Relaxed structures from a DFT study of the reaction O-H* + (O)2SiCl2* → (O)3SiCl* + HCl (later ligand exchange; following O-H* + SiCl4 → O-SiCl3* + HCl and then O-H* + O-SiCl3* → (O)2SiCl2* + HCl; the grafted Si is bonded to two O of the surface) on hydroxylated α-Al2O3(0001), with 15.3 bridging OH per nm²

They can include metastable forms, forms that only their symmetry keeps from distorting, and reference structures, such as a clean host or a free molecule. Many lattices were held, and may come from another functional. Learned potentials proposed many of the starting structures, and made any amorphous part.

A slab (49 Al, 3 Cl, 20 H, 84 O and 1 Si atoms), relaxed in r2SCAN+rVV10 with the first 35 atoms held:
157
Lattice="12.5758 0 0 -6.2879 10.891 0 0 0 22.5" pbc="T T F"
Al 0.001 0 6
Al 8.085 1.556 6
Al 3.594 3.112 6
Al -0.897 4.668 6
Al 7.187 6.224 6
Al 2.696 7.78 6
Al -1.796 9.335 6
O 11.002 0.59 6.137
O 1.299 1.069 6.137
O 3.871 1.453 6.137
O 6.511 2.146 6.137
O 9.383 2.625 6.137
O -0.621 3.009 6.137
O 2.019 3.702 6.137
O 4.892 4.181 6.137
O 7.464 4.565 6.137
O -2.472 5.258 6.137
O 0.401 5.737 6.137
O 2.972 6.121 6.137
O 5.612 6.814 6.137
O -4.091 7.293 6.137
O -1.519 7.677 6.137
O 1.121 8.369 6.137
O 3.994 8.848 6.137
O 6.565 9.233 6.137
O -3.37 9.925 6.137
O -0.498 10.404 6.137
O 2.074 10.788 6.137
Al 5.39 1.038 7.002
Al 0.899 2.594 7.002
Al 8.984 4.149 7.002
Al 4.492 5.705 7.002
Al 0.001 7.261 7.002
Al -4.49 8.817 7.002
Al 3.594 10.373 7.002
Al 2.696 0.518 7.276
Al 10.779 2.075 7.278
Al 6.29 3.632 7.278
Al 1.797 5.188 7.28
Al -2.694 6.742 7.279
Al 5.39 8.298 7.281
Al 0.899 9.856 7.279
O 4.277 0.067 8.274
O 6.79 0.562 8.275
O 9.599 0.933 8.277
O -0.215 1.622 8.277
O 2.297 2.111 8.269
O 5.109 2.487 8.274
O 7.871 3.179 8.278
O 10.381 3.671 8.274
O 0.617 4.046 8.278
O 3.375 4.738 8.287
O 5.888 5.226 8.272
O 8.701 5.6 8.276
O -1.109 6.288 8.281
O 1.4 6.785 8.285
O 4.2 7.151 8.291
O 6.97 7.846 8.275
O -3.092 8.339 8.272
O -0.278 8.71 8.28
O 2.474 9.403 8.283
O 4.989 9.893 8.276
O -4.775 10.267 8.274
Al 3.598 3.104 9.142
Al -0.899 4.663 9.149
Al 7.185 6.221 9.147
Al -1.794 9.336 9.145
Al 6.288 10.887 9.15
Al 8.088 1.558 9.152
Al 2.69 7.788 9.165
Al 5.394 1.038 9.606
Al 0.891 2.583 9.598
Al 8.983 4.152 9.607
Al 4.486 5.707 9.613
Al -0.001 7.267 9.61
Al -4.493 8.819 9.604
Al 3.591 10.376 9.61
O 2.215 3.565 10.437
O 5.802 6.7 10.449
O -1.526 7.902 10.45
O 8.361 0.126 10.459
O 11.189 0.482 10.461
O 1.112 0.962 10.459
O 3.875 1.674 10.457
O 6.7 2.037 10.463
O 9.201 2.524 10.463
O -0.62 3.241 10.45
O 4.71 4.073 10.455
O 7.465 4.791 10.457
O -2.279 5.15 10.46
O 0.233 5.648 10.482
O 2.937 6.343 10.507
O 8.298 7.189 10.456
O 1.305 8.244 10.5
O 3.801 8.74 10.457
O 6.563 9.459 10.452
O -3.186 9.816 10.456
O -0.682 10.3 10.451
Al 1.813 5.119 11.34
Al 2.696 0.518 11.382
Al 10.788 2.083 11.386
Al 6.297 3.633 11.385
Al -2.701 6.746 11.378
Al 5.399 8.301 11.374
Al 0.901 9.864 11.387
Al 12.553 0.019 11.72
Al 8.069 1.581 11.722
Al 3.591 3.121 11.709
Al -0.915 4.705 11.721
Al 7.165 6.247 11.715
Al -1.822 9.361 11.705
Al 2.686 7.806 11.755
O 0.646 4.26 12.513
O 4.254 7.316 12.506
O -0.277 8.889 12.531
O 6.936 0.451 12.6
H 4.823 0.602 12.643
O 9.613 1.113 12.562
O -0.414 1.548 12.617
O 2.443 2.011 12.595
H 0.356 2.143 12.626
O 5.121 2.659 12.564
O 7.666 3.104 12.622
O -2.026 3.568 12.607
H 8.416 3.723 12.646
O 3.165 4.658 12.574
O 6.039 5.114 12.597
H 3.908 5.285 12.606
O 8.708 5.769 12.555
O -1.326 6.228 12.612
H -0.624 6.9 12.616
O 6.769 7.77 12.612
O -2.944 8.23 12.596
H 7.526 8.382 12.64
O 2.281 9.344 12.622
O 5.133 9.782 12.588
H 3.036 9.96 12.65
O -4.765 10.44 12.554
O -2.221 10.88 12.615
O 1.644 6.783 12.949
H 7.298 0.166 13.445
H 2.814 1.733 13.437
H -1.646 3.291 13.445
H 0.892 4.307 13.44
H 6.416 4.84 13.438
H 4.448 7.441 13.436
H -2.566 7.959 13.438
H 5.466 9.492 13.442
H 9.778 1.351 13.475
H 5.287 2.908 13.474
H 8.883 6.016 13.464
H -0.156 9.111 13.457
H -4.59 10.659 13.47
Si 1.647 6.816 14.531
Cl 1.448 4.971 15.43
Cl 3.323 7.601 15.433
Cl 0.112 7.891 15.393

A slab (49 Al, 2 Cl, 19 H, 84 O and 1 Si atoms), relaxed in r2SCAN+rVV10 with the first 35 atoms held:
155
Lattice="12.5758 0 0 -6.2879 10.891 0 0 0 22.5" pbc="T T F"
Al 0.001 0 6
Al 8.085 1.556 6
Al 3.594 3.112 6
Al -0.897 4.668 6
Al 7.187 6.224 6
Al 2.696 7.78 6
Al -1.796 9.335 6
O 11.002 0.59 6.137
O 1.299 1.069 6.137
O 3.871 1.453 6.137
O 6.511 2.146 6.137
O 9.383 2.625 6.137
O -0.621 3.009 6.137
O 2.019 3.702 6.137
O 4.892 4.181 6.137
O 7.464 4.565 6.137
O -2.472 5.258 6.137
O 0.401 5.737 6.137
O 2.972 6.121 6.137
O 5.612 6.814 6.137
O -4.091 7.293 6.137
O -1.519 7.677 6.137
O 1.121 8.369 6.137
O 3.994 8.848 6.137
O 6.565 9.233 6.137
O -3.37 9.925 6.137
O -0.498 10.404 6.137
O 2.074 10.788 6.137
Al 5.39 1.038 7.002
Al 0.899 2.594 7.002
Al 8.984 4.149 7.002
Al 4.492 5.705 7.002
Al 0.001 7.261 7.002
Al -4.49 8.817 7.002
Al 3.594 10.373 7.002
Al 2.696 0.518 7.28
Al 10.777 2.073 7.278
Al 6.291 3.63 7.281
Al 1.798 5.189 7.276
Al -2.696 6.743 7.277
Al 5.392 8.297 7.279
Al 0.899 9.857 7.279
O 4.276 0.073 8.285
O 6.786 0.56 8.278
O 9.598 0.929 8.277
O -0.213 1.62 8.276
O 2.296 2.116 8.284
O 5.106 2.489 8.285
O 7.87 3.175 8.278
O 10.382 3.667 8.271
O 0.617 4.045 8.282
O 3.376 4.732 8.284
O 5.888 5.22 8.275
O 8.703 5.596 8.274
O -1.116 6.295 8.27
O 1.401 6.787 8.278
O 4.205 7.151 8.276
O 6.977 7.844 8.272
O -3.089 8.342 8.274
O -0.281 8.715 8.283
O 2.473 9.402 8.279
O 4.99 9.892 8.272
O -4.772 10.269 8.274
Al -0.91 4.669 9.138
Al 6.289 10.884 9.144
Al 8.085 1.554 9.156
Al 3.601 3.108 9.157
Al 7.194 6.218 9.154
Al 2.699 7.787 9.154
Al -1.798 9.341 9.157
Al 5.393 1.04 9.621
Al 0.889 2.581 9.596
Al 8.978 4.143 9.614
Al 4.506 5.703 9.601
Al -0.014 7.287 9.597
Al -4.484 8.808 9.603
Al 3.587 10.372 9.609
O 0.198 5.658 10.43
O 5.814 6.705 10.425
O 3.802 8.733 10.444
O 6.566 9.454 10.438
O 8.358 0.117 10.461
O 11.189 0.472 10.461
O 1.107 0.963 10.468
O 3.865 1.686 10.485
O 6.692 2.037 10.471
O 9.206 2.513 10.46
O -0.619 3.224 10.454
O 2.214 3.592 10.467
O 4.683 4.084 10.49
O 7.465 4.781 10.457
O -2.279 5.139 10.456
O 2.968 6.33 10.463
O 8.311 7.181 10.456
O -1.524 7.909 10.459
O 1.309 8.229 10.497
O -3.182 9.816 10.461
O -0.68 10.297 10.472
Al 1.763 5.201 11.228
Al 5.411 8.286 11.348
Al 2.69 0.512 11.378
Al 10.786 2.066 11.395
Al 6.294 3.637 11.426
Al -2.687 6.741 11.391
Al 0.913 9.846 11.404
Al 8.066 1.578 11.724
Al 3.592 3.146 11.746
Al -0.919 4.682 11.709
Al 7.178 6.222 11.729
Al -1.811 9.363 11.728
Al 6.25 10.867 11.71
Al 2.697 7.779 11.75
O 0.681 4.316 12.489
O 8.727 5.754 12.544
O 4.285 7.306 12.479
O -4.766 10.439 12.54
O 4.048 0.004 12.622
O 6.942 0.434 12.601
O 9.61 1.098 12.56
O 2.37 2.041 12.602
O 5.101 2.667 12.611
O 7.659 3.089 12.612
H 1.039 3.429 12.621
O -1.995 3.541 12.612
O 6.061 5.103 12.598
O -1.303 6.205 12.601
O 6.782 7.765 12.589
O -2.94 8.227 12.603
H 7.551 8.359 12.614
O -0.271 8.866 12.573
O 2.283 9.301 12.627
O 5.127 9.744 12.577
H 4.796 0.627 12.675
O -0.445 1.467 12.657
H 8.376 3.739 12.687
H 5.168 5.476 12.653
H -0.576 6.845 12.668
H 3.041 9.911 12.664
H 0.408 1.902 12.77
O 3.175 4.589 12.787
O 1.71 6.589 12.771
H 4.452 7.468 13.412
H 5.471 9.451 13.425
H 7.296 0.191 13.461
H 9.778 1.337 13.472
H 2.71 1.784 13.467
H 5.309 3.067 13.461
H -1.626 3.31 13.47
H 8.851 5.918 13.479
H -2.59 7.941 13.452
H -0.099 9.107 13.484
H -4.558 10.54 13.468
Si 2.376 5.533 13.814
Cl 3.687 6.419 15.18
Cl 1.173 4.663 15.25

A slab (49 Al, 2 Cl, 19 H, 84 O and 1 Si atoms), relaxed in r2SCAN+rVV10 with the first 35 atoms held:
155
Lattice="12.5758 0 0 -6.2879 10.891 0 0 0 22.5" pbc="T T F"
Al 0.001 0 6
Al 8.085 1.556 6
Al 3.594 3.112 6
Al -0.897 4.668 6
Al 7.187 6.224 6
Al 2.696 7.78 6
Al -1.796 9.335 6
O 11.002 0.59 6.137
O 1.299 1.069 6.137
O 3.871 1.453 6.137
O 6.511 2.146 6.137
O 9.383 2.625 6.137
O -0.621 3.009 6.137
O 2.019 3.702 6.137
O 4.892 4.181 6.137
O 7.464 4.565 6.137
O -2.472 5.258 6.137
O 0.401 5.737 6.137
O 2.972 6.121 6.137
O 5.612 6.814 6.137
O -4.091 7.293 6.137
O -1.519 7.677 6.137
O 1.121 8.369 6.137
O 3.994 8.848 6.137
O 6.565 9.233 6.137
O -3.37 9.925 6.137
O -0.498 10.404 6.137
O 2.074 10.788 6.137
Al 5.39 1.038 7.002
Al 0.899 2.594 7.002
Al 8.984 4.149 7.002
Al 4.492 5.705 7.002
Al 0.001 7.261 7.002
Al -4.49 8.817 7.002
Al 3.594 10.373 7.002
Al 2.695 0.516 7.28
Al 10.775 2.073 7.281
Al 6.293 3.628 7.279
Al 1.797 5.188 7.27
Al -2.696 6.744 7.281
Al 5.393 8.299 7.276
Al 0.897 9.858 7.28
O 4.275 0.07 8.282
O 6.785 0.56 8.28
O 9.595 0.932 8.28
O -0.223 1.626 8.288
O 2.292 2.112 8.272
O 5.108 2.488 8.276
O 7.87 3.177 8.282
O 10.384 3.662 8.287
O 0.605 4.042 8.282
O 3.377 4.73 8.272
O 5.896 5.224 8.276
O 8.705 5.596 8.279
O -1.111 6.29 8.285
O 1.4 6.78 8.286
O 4.217 7.161 8.255
O 6.976 7.845 8.274
O -3.092 8.339 8.273
O -0.284 8.712 8.279
O 2.474 9.408 8.277
O 4.987 9.896 8.276
O -4.778 10.266 8.274
Al 3.6 3.1 9.138
Al 2.715 7.803 9.144
Al 8.081 1.555 9.162
Al -0.914 4.663 9.156
Al 7.203 6.226 9.16
Al -1.802 9.337 9.156
Al 6.284 10.88 9.153
Al 5.388 1.037 9.622
Al 0.875 2.568 9.594
Al 8.971 4.144 9.626
Al 4.542 5.703 9.575
Al -0.016 7.28 9.6
Al -4.5 8.815 9.609
Al 3.585 10.38 9.621
O 2.177 3.59 10.422
O 3.029 6.377 10.381
O 5.802 6.714 10.438
O 8.354 0.12 10.469
O 11.181 0.483 10.473
O 1.099 0.948 10.452
O 3.851 1.681 10.464
O 6.683 2.039 10.475
O 9.205 2.515 10.472
O -0.585 3.248 10.537
O 4.664 4.079 10.466
O 7.453 4.786 10.465
O -2.281 5.145 10.467
O 0.211 5.601 10.46
O 8.296 7.186 10.457
O -1.528 7.904 10.455
O 1.304 8.23 10.475
O 3.793 8.746 10.465
O 6.548 9.451 10.455
O -3.19 9.812 10.458
O -0.684 10.293 10.469
Al 1.883 5.244 11.071
Al 2.679 0.499 11.39
Al 10.789 2.076 11.421
Al 6.26 3.636 11.435
Al -2.714 6.756 11.389
Al 5.371 8.286 11.381
Al 0.906 9.845 11.402
Al 8.062 1.585 11.734
Al 3.544 3.118 11.718
Al 7.152 6.226 11.736
Al -1.817 9.365 11.73
Al 6.239 10.872 11.721
Al -0.93 4.726 11.756
Al 2.634 7.735 11.761
H 0.488 1.956 12.543
O 2.339 2.008 12.525
O 1.557 6.443 12.515
O 4.212 7.288 12.541
O 6.94 0.434 12.599
O 9.615 1.117 12.575
O -0.387 1.53 12.632
O 5.054 2.687 12.605
O 7.633 3.096 12.617
O -2.032 3.571 12.604
O 3.024 4.616 12.579
O 6.018 5.112 12.594
H 5.129 5.498 12.638
O 8.7 5.766 12.556
O -1.339 6.258 12.594
H -0.605 6.897 12.633
O 6.746 7.764 12.604
O -2.965 8.241 12.592
H 7.5 8.38 12.631
O -0.277 8.859 12.564
O 2.247 9.263 12.638
O 5.106 9.759 12.606
O -4.787 10.418 12.553
O -2.247 10.885 12.616
H 4.767 0.638 12.691
H 8.337 3.761 12.683
H 3.03 9.839 12.687
O 0.461 4.409 13.128
H -2.628 7.968 13.449
H 5.472 9.462 13.444
H 7.255 0.193 13.474
H 9.773 1.285 13.504
H 2.529 1.929 13.469
H 5.22 3.061 13.476
H -1.851 3.381 13.526
H 0.432 3.532 13.54
H 8.809 5.977 13.484
H 4.307 7.476 13.479
H -0.078 9.048 13.483
H -4.586 10.621 13.468
Si 1.934 5.227 13.644
Cl 2.162 3.566 15.16
Cl 2.29 6.601 15.185

A slab (49 Al, 2 Cl, 19 H, 84 O and 1 Si atoms), relaxed in r2SCAN+rVV10 with the first 35 atoms held:
155
Lattice="12.5758 0 0 -6.2879 10.891 0 0 0 22.5" pbc="T T F"
Al 0.001 0 6
Al 8.085 1.556 6
Al 3.594 3.112 6
Al -0.897 4.668 6
Al 7.187 6.224 6
Al 2.696 7.78 6
Al -1.796 9.335 6
O 11.002 0.59 6.137
O 1.299 1.069 6.137
O 3.871 1.453 6.137
O 6.511 2.146 6.137
O 9.383 2.625 6.137
O -0.621 3.009 6.137
O 2.019 3.702 6.137
O 4.892 4.181 6.137
O 7.464 4.565 6.137
O -2.472 5.258 6.137
O 0.401 5.737 6.137
O 2.972 6.121 6.137
O 5.612 6.814 6.137
O -4.091 7.293 6.137
O -1.519 7.677 6.137
O 1.121 8.369 6.137
O 3.994 8.848 6.137
O 6.565 9.233 6.137
O -3.37 9.925 6.137
O -0.498 10.404 6.137
O 2.074 10.788 6.137
Al 5.39 1.038 7.002
Al 0.899 2.594 7.002
Al 8.984 4.149 7.002
Al 4.492 5.705 7.002
Al 0.001 7.261 7.002
Al -4.49 8.817 7.002
Al 3.594 10.373 7.002
Al 2.694 0.516 7.279
Al 10.774 2.073 7.281
Al 6.293 3.627 7.279
Al 1.796 5.186 7.268
Al -2.696 6.744 7.283
Al 5.395 8.3 7.274
Al 0.896 9.861 7.279
O 4.273 0.071 8.281
O 6.782 0.561 8.278
O 9.589 0.934 8.276
O -0.224 1.626 8.285
O 2.292 2.11 8.266
O 5.106 2.491 8.276
O 7.869 3.179 8.281
O 10.384 3.662 8.29
O 0.603 4.046 8.286
O 3.378 4.735 8.275
O 5.897 5.226 8.277
O 8.71 5.595 8.281
O -1.106 6.287 8.294
O 1.402 6.777 8.293
O 4.219 7.163 8.255
O 6.977 7.843 8.273
O -3.09 8.339 8.273
O -0.284 8.711 8.278
O 2.474 9.41 8.274
O 4.986 9.893 8.27
O -4.779 10.263 8.269
Al 3.599 3.096 9.139
Al 2.718 7.81 9.133
Al 6.283 10.877 9.15
Al 8.075 1.558 9.162
Al -0.916 4.657 9.17
Al 7.208 6.228 9.162
Al -1.805 9.342 9.158
Al 5.381 1.04 9.625
Al 0.871 2.553 9.598
Al 8.971 4.145 9.629
Al 4.555 5.706 9.572
Al -0.019 7.289 9.602
Al -4.496 8.816 9.611
Al 3.581 10.389 9.616
O 1.096 0.937 10.44
O 2.182 3.583 10.396
O 3.043 6.393 10.389
O 5.806 6.719 10.44
O 8.344 0.123 10.463
O 11.174 0.48 10.452
O 3.849 1.681 10.465
O 6.676 2.046 10.474
O 9.198 2.517 10.472
O -0.578 3.251 10.547
O 4.655 4.089 10.476
O 7.452 4.789 10.464
O -2.273 5.135 10.48
O 0.221 5.605 10.488
O 8.302 7.182 10.457
O -1.527 7.902 10.458
O 1.309 8.243 10.467
O 3.796 8.752 10.463
O 6.552 9.447 10.452
O -3.195 9.813 10.463
O -0.689 10.293 10.463
Al 1.897 5.236 10.984
Al 2.667 0.501 11.422
Al 10.772 2.065 11.418
Al 6.256 3.648 11.44
Al -2.706 6.748 11.396
Al 5.388 8.29 11.381
Al 0.894 9.856 11.4
Al 8.045 1.591 11.735
Al 3.536 3.101 11.727
Al 7.165 6.231 11.739
Al 2.663 7.792 11.735
Al -1.826 9.365 11.728
Al 6.241 10.879 11.708
Al -0.93 4.697 11.795
O 2.352 2.007 12.505
O 1.544 6.567 12.538
O 6.918 0.441 12.594
O 9.583 1.102 12.568
O -0.473 1.487 12.603
O 5.054 2.711 12.607
O 7.625 3.101 12.618
O -2.026 3.549 12.641
O 2.945 4.604 12.573
O 6.022 5.127 12.598
H 5.143 5.533 12.644
O 8.709 5.759 12.554
O -1.329 6.248 12.598
H -0.617 6.91 12.635
O 4.208 7.286 12.553
O 6.75 7.765 12.604
O -2.968 8.233 12.582
O -0.282 8.862 12.564
O 2.252 9.293 12.635
O 5.103 9.752 12.585
O -4.807 10.438 12.586
O -2.246 10.874 12.617
H 4.759 0.634 12.703
H 0.338 1.995 12.748
H 8.339 3.754 12.701
H 7.493 8.393 12.655
H 3.011 9.902 12.675
O 0.462 4.404 13.297
H 5.469 9.526 13.446
H 7.24 0.212 13.469
H 9.782 1.28 13.488
H 2.27 1.963 13.479
H 5.233 3.047 13.49
H -1.738 3.29 13.522
Si 1.839 5.316 13.506
H 8.832 5.94 13.487
H 4.348 7.548 13.466
H -2.671 7.992 13.463
H -0.116 9.103 13.478
H -4.68 10.747 13.489
H 0.528 3.576 13.956
Cl 1.072 2.369 15.188
Cl 2.337 5.75 15.395

A slab (49 Al, 2 Cl, 19 H, 84 O and 1 Si atoms), relaxed in r2SCAN+rVV10 with the first 35 atoms held:
155
Lattice="12.5758 0 0 -6.2879 10.891 0 0 0 22.5" pbc="T T F"
Al 0.001 0 6
Al 8.085 1.556 6
Al 3.594 3.112 6
Al -0.897 4.668 6
Al 7.187 6.224 6
Al 2.696 7.78 6
Al -1.796 9.335 6
O 11.002 0.59 6.137
O 1.299 1.069 6.137
O 3.871 1.453 6.137
O 6.511 2.146 6.137
O 9.383 2.625 6.137
O -0.621 3.009 6.137
O 2.019 3.702 6.137
O 4.892 4.181 6.137
O 7.464 4.565 6.137
O -2.472 5.258 6.137
O 0.401 5.737 6.137
O 2.972 6.121 6.137
O 5.612 6.814 6.137
O -4.091 7.293 6.137
O -1.519 7.677 6.137
O 1.121 8.369 6.137
O 3.994 8.848 6.137
O 6.565 9.233 6.137
O -3.37 9.925 6.137
O -0.498 10.404 6.137
O 2.074 10.788 6.137
Al 5.39 1.038 7.002
Al 0.899 2.594 7.002
Al 8.984 4.149 7.002
Al 4.492 5.705 7.002
Al 0.001 7.261 7.002
Al -4.49 8.817 7.002
Al 3.594 10.373 7.002
Al 2.694 0.516 7.278
Al 10.774 2.074 7.282
Al 6.294 3.628 7.278
Al 1.795 5.187 7.268
Al -2.695 6.743 7.283
Al 5.394 8.3 7.275
Al 0.897 9.86 7.279
O 4.274 0.07 8.282
O 6.784 0.561 8.279
O 9.592 0.932 8.277
O -0.222 1.622 8.285
O 2.292 2.108 8.265
O 5.106 2.49 8.275
O 7.867 3.179 8.278
O 10.384 3.662 8.286
O 0.604 4.045 8.287
O 3.373 4.733 8.278
O 5.894 5.226 8.276
O 8.707 5.597 8.278
O -1.105 6.289 8.29
O 1.404 6.779 8.291
O 4.217 7.162 8.258
O 6.976 7.844 8.273
O -3.091 8.34 8.273
O -0.282 8.713 8.279
O 2.474 9.411 8.276
O 4.986 9.894 8.274
O -4.777 10.266 8.272
Al 3.599 3.094 9.133
Al 2.715 7.812 9.14
Al 8.079 1.56 9.162
Al -0.921 4.66 9.179
Al 7.207 6.227 9.161
Al -1.802 9.338 9.156
Al 6.283 10.875 9.152
Al 5.388 1.035 9.62
Al 0.862 2.557 9.593
Al 8.975 4.146 9.63
Al 4.55 5.71 9.572
Al -0.016 7.285 9.602
Al -4.496 8.814 9.609
Al 3.584 10.39 9.62
O 2.179 3.563 10.406
O 3.037 6.39 10.394
O 5.805 6.721 10.439
O 6.556 9.456 10.45
O 8.346 0.122 10.466
O 11.181 0.487 10.463
O 1.107 0.95 10.452
O 3.857 1.68 10.467
O 6.673 2.044 10.472
O 9.192 2.511 10.462
O -0.586 3.247 10.533
O 4.653 4.087 10.47
O 7.449 4.789 10.46
O -2.271 5.14 10.468
O 0.223 5.612 10.478
O 8.3 7.183 10.456
O -1.526 7.903 10.456
O 1.309 8.24 10.474
O 3.797 8.753 10.465
O -3.19 9.812 10.46
O -0.688 10.292 10.466
Al 1.889 5.225 10.981
Al 2.679 0.5 11.39
Al 10.769 2.076 11.428
Al 6.257 3.647 11.426
Al -2.704 6.736 11.388
Al 5.389 8.299 11.378
Al 0.898 9.853 11.401
Al 12.536 0.01 11.717
Al 8.049 1.591 11.734
Al 3.535 3.112 11.719
Al 7.16 6.231 11.739
Al -1.824 9.354 11.728
Al -0.902 4.682 11.824
Al 2.659 7.781 11.754
O 4.219 7.294 12.55
O 6.915 0.444 12.593
O 9.585 1.102 12.578
O -0.443 1.512 12.622
O 2.387 1.988 12.582
O 5.047 2.718 12.617
O 7.62 3.104 12.61
O 10.493 3.557 12.589
O 2.937 4.607 12.554
O 6.011 5.125 12.591
H 5.132 5.535 12.627
O 8.702 5.762 12.55
O -1.341 6.251 12.596
O 1.553 6.577 12.587
H -0.616 6.898 12.635
O 6.752 7.769 12.604
O -2.968 8.233 12.587
H 7.509 8.38 12.639
O -0.28 8.864 12.564
O 2.254 9.297 12.639
O 5.116 9.766 12.589
O -4.787 10.425 12.559
O -2.236 10.88 12.62
H 4.803 0.606 12.671
H 0.326 2.092 12.731
H 8.342 3.75 12.681
H 3.01 9.91 12.679
O 0.431 4.333 13.142
H 2.741 1.735 13.44
H -2.644 7.952 13.447
H 5.483 9.501 13.438
H 7.241 0.214 13.467
H 9.784 1.318 13.492
H 5.258 3.12 13.465
H -1.906 3.348 13.517
Si 1.743 5.23 13.459
H 8.839 5.916 13.486
H 4.357 7.531 13.47
H -0.096 9.074 13.481
H -4.638 10.665 13.475
H -0.152 3.722 14.371
Cl 2.186 5.446 15.414
Cl -0.779 3.175 15.476

A slab (49 Al, 1 Cl, 18 H, 84 O and 1 Si atoms), relaxed in r2SCAN+rVV10 with the first 35 atoms held:
153
Lattice="12.5758 0 0 -6.2879 10.891 0 0 0 22.5" pbc="T T F"
Al 0.001 0 6
Al 8.085 1.556 6
Al 3.594 3.112 6
Al -0.897 4.668 6
Al 7.187 6.224 6
Al 2.696 7.78 6
Al -1.796 9.335 6
O 11.002 0.59 6.137
O 1.299 1.069 6.137
O 3.871 1.453 6.137
O 6.511 2.146 6.137
O 9.383 2.625 6.137
O -0.621 3.009 6.137
O 2.019 3.702 6.137
O 4.892 4.181 6.137
O 7.464 4.565 6.137
O -2.472 5.258 6.137
O 0.401 5.737 6.137
O 2.972 6.121 6.137
O 5.612 6.814 6.137
O -4.091 7.293 6.137
O -1.519 7.677 6.137
O 1.121 8.369 6.137
O 3.994 8.848 6.137
O 6.565 9.233 6.137
O -3.37 9.925 6.137
O -0.498 10.404 6.137
O 2.074 10.788 6.137
Al 5.39 1.038 7.002
Al 0.899 2.594 7.002
Al 8.984 4.149 7.002
Al 4.492 5.705 7.002
Al 0.001 7.261 7.002
Al -4.49 8.817 7.002
Al 3.594 10.373 7.002
Al 2.694 0.519 7.283
Al 10.781 2.074 7.279
Al 6.291 3.63 7.279
Al 1.797 5.185 7.275
Al -2.696 6.744 7.28
Al 5.395 8.298 7.278
Al 0.897 9.857 7.277
O 4.273 0.074 8.281
O 6.788 0.559 8.271
O 9.6 0.93 8.274
O -0.216 1.623 8.28
O 2.295 2.119 8.285
O 5.106 2.489 8.28
O 7.874 3.177 8.275
O 10.385 3.671 8.278
O 0.616 4.046 8.286
O 3.378 4.73 8.278
O 5.892 5.223 8.278
O 8.704 5.599 8.28
O -1.116 6.294 8.277
O 1.394 6.783 8.266
O 4.212 7.152 8.269
O 6.972 7.841 8.28
O -3.097 8.34 8.278
O -0.286 8.717 8.274
O 2.484 9.398 8.279
O 4.991 9.891 8.278
O -4.778 10.267 8.28
Al 8.086 1.556 9.142
Al 2.695 7.765 9.122
Al 3.598 3.11 9.157
Al -0.902 4.673 9.153
Al 7.192 6.219 9.16
Al -1.805 9.343 9.156
Al -6.287 10.889 9.158
Al 5.382 1.046 9.612
Al 0.896 2.589 9.609
Al 8.998 4.15 9.611
Al 4.498 5.699 9.597
Al -0.018 7.284 9.595
Al -4.492 8.813 9.618
Al 3.598 10.369 9.602
O 8.363 0.117 10.447
O 0.21 5.657 10.445
O 2.962 6.342 10.426
O 1.304 8.267 10.446
O 11.189 0.462 10.461
O 1.098 0.966 10.469
O 3.861 1.694 10.478
O 6.699 2.031 10.455
O 9.211 2.514 10.462
O -0.618 3.231 10.474
O 2.21 3.606 10.482
O 4.707 4.077 10.468
O 7.484 4.772 10.461
O -2.275 5.147 10.476
O 5.795 6.685 10.465
O 8.294 7.183 10.476
O -1.521 7.923 10.452
O 3.82 8.719 10.463
O 6.553 9.426 10.464
O -3.187 9.828 10.461
O -0.683 10.307 10.456
Al 1.761 5.211 11.307
Al 2.675 0.523 11.404
Al 10.794 2.059 11.381
Al 6.31 3.618 11.403
Al -2.67 6.783 11.408
Al 5.398 8.247 11.39
Al 0.891 9.866 11.38
Al 8.068 1.549 11.702
Al 3.6 3.151 11.735
Al -0.888 4.693 11.729
Al 7.245 6.194 11.736
Al 2.668 7.873 11.661
Al -1.8 9.393 11.733
Al 6.262 10.84 11.734
H 5.235 5.435 12.53
O -0.256 8.871 12.546
O 4.073 0.037 12.602
O 6.922 0.442 12.577
H 4.815 0.665 12.642
O 9.613 1.1 12.555
O -0.458 1.477 12.638
O 2.379 2.073 12.609
O 5.116 2.674 12.591
O 7.662 3.044 12.618
O -2.04 3.582 12.636
O 0.667 4.345 12.584
O 6.122 5.072 12.609
O 8.77 5.9 12.629
O -1.29 6.228 12.591
O 6.742 7.714 12.61
O -2.956 8.293 12.566
O 2.271 9.352 12.592
O 5.096 9.708 12.562
H 3.021 9.972 12.627
O -4.767 10.506 12.603
H 0.396 1.921 12.721
H 8.462 3.578 12.67
O 3.261 4.685 12.661
O 1.749 6.648 12.676
H -0.554 6.852 12.689
O 4.139 7.241 12.701
H -4.516 9.574 12.718
H 1.081 3.5 12.796
H 9.191 5.13 13.017
H 7.248 0.189 13.444
Si 3.143 6.128 13.356
H 9.772 1.329 13.471
H 2.662 1.698 13.452
H 5.326 3.041 13.455
H -1.64 3.317 13.471
H 6.367 7.491 13.467
H -2.804 7.965 13.455
H -0.069 9.054 13.468
H 5.278 9.509 13.482
Cl 3.27 6.056 15.374
